DFT results

The (010) surface of SiC (space group Amm2) (9.4 Å film) was studied in DFT (LDA), where its work function equals 4.66 eV. Measurements on SiC (phase not stated) find a work function of 3.5 eV (apparent (Richardson) work function, thermionic emission).
tetragonal HfCoSi (space group I4/mmm, no. 139) was studied in DFT (r2SCAN), where its formation energy equals -0.75 eV/atom.
hexagonal CeAgPb (space group P6<sub>3</sub>mc, no. 186) was studied in DFT (r2SCAN), where its density of states within about 0.2 eV of the Fermi level equals 2.110 states/eV per atom, its spin polarisation near the Fermi level equals 96.49 % and its largest spin moment on one atom equals 0.840 μB.
Within vdW-DF2, S<sub>N</sub> (next to 2 Ge) in monoclinic Y<sub>2</sub>ZnGeN<sub>4</sub> (space group Pm, no. 6) (site fraction 1/16) (remark: doubtful: it includes the strain energy of another functional's geometry) is found to have a substitution energy of -2.20 eV.
Within DFT (r2SCAN), Li<sub>Si</sub> in thortveitite (scandium pyrosilicate) (space group C2/m, no. 12) (site fraction 1/6) is found to have a lattice constant a of 6.523 Å, a lattice constant b of 8.652 Å, a lattice constant c of 4.714 Å, a mean distance from the doped site to its 4 nearest neighbours of 1.888 Å and a change in volume per atom of 1.690 %.
K<sub>Cs</sub> in hexagonal CsCaAt<sub>3</sub> (space group P6<sub>3</sub>/mmc, no. 194) (site fraction 1/6) was studied in DFT-PBEsol (remark: doubtful: a reported test of magnetic order or of stability may not show what is said of it), where its substitution energy equals 0.55 eV.
Hg<sub>In</sub> in thortveitite-type indium pyrosilicate (site fraction 1/6) was studied in DFT (r2SCAN), where its calculated widest gap near the Fermi level equals 2.738 eV and its calculated gap between filled and empty levels equals 0.321 eV.
Mo substituting for Si in Si (space group Ia-3) (1 in 64) was studied in DFT (LDA) (remark: doubtful: it includes the strain energy of another functional's geometry), where its substitution energy equals 1.99 eV.
Within DFT-PBEsol, Vac<sub>Co</sub><sup>0</sup> (site 7 of 13) in monoclinic Co<sub>13</sub>Pd (space group Cm, no. 8) (42-atom host supercell, Pd-rich regime) is found to have a formation energy of 2.09 eV.
Within hybrid DFT (HSE06), Mg<sub>Ca</sub> in monoclinic SrCa<sub>2</sub>Pt<sub>9</sub> (space group C2/m, no. 12) (site fraction 1/6) is found to have a density of states within about 0.4 eV of the Fermi level of 0.427 states/eV per atom.
Within r2SCAN+D3(BJ), the (100) surface of In5P3Sb2 (space group C2) (19.4 Å film) is found to have a calculated band gap of 1.00 eV.
A two-dimensional (2D) nanosheet of hexagonal Ni<sub>2</sub>SnTe<sub>2</sub> (space group P6<sub>3</sub>/mmc, no. 194) (1L nanosheet) was studied in DFT (LDA), where its density of states within about 0.2 eV of the Fermi level equals 0.545 states/eV per atom.
Within r2SCAN+SOC, In<sub>Al</sub> (15-fold site) in trigonal Nb<sub>3</sub>CrAl<sub>2</sub>C<sub>2</sub> (space group P3m1, no. 156) (site fraction 1/8) is found to have a substitution energy of 0.50 eV.
orthorhombic LaAu (space group Pnma, no. 62) was studied in DFT-PBEsol, where its formation energy equals -0.79 eV/atom.
Within hybrid DFT (HSE06), a (101) slab of tetragonal Ti<sub>4</sub>CoBi<sub>2</sub> (space group I4/mcm, no. 140) (8.7-Å-thick slab) is found to have a density of states within about 0.2 eV of the Fermi level of 0.523 states/eV per atom.
Sc4Co5RhSn4 (space group Pm) was studied in DFT (r2SCAN), where its volume equals 16.6 Å³/atom.